Calculated properties

AlAu6Pd [Amm2] / r2SCAN / plasma energy ħω_p: 5.98 eV / root-mean-square Fermi velocity: 9.02 ×10⁵ m/s / ρ0 × λ: 13.2 ×10⁻¹⁶ Ω m² / minimum plasma frequency: 5.64 eV / largest principal plasma frequency: 6.58 eV / product of bulk resistivity and mean free path (ρ0λ) along the optimal axis: 11.4 ×10⁻¹⁶ Ω m²
GaIr2Ni4Si [P-4m2] / r2SCAN / magnetization: 0.33 T / spin polarization at the Fermi level: -64 %